Simulation summary

formula, symmetry, functional, result
Ba₂H₃Cl, "P3̄m1, no. 164", HISS, computed band gap E_g 3.41 eV
GaAgTi₂, "Fm3̄m, no. 225", r2SCAN, computed band gap E_g 0.00 eV
AuSrSF, "P4/nmm, no. 129", HSE06, computed band gap E_g 1.33 eV
Mo2Ge, I4/mcm, PBEsol, mean atomic volume 15.0 Å³/atom